4H-CdI2 in P63mc was studied in r2SCAN+D4, where its density equals 5.53 g/cm³ and its energy above competing phases equals -80 meV/atom. When it is measured, the density is 5.67 g/cm³.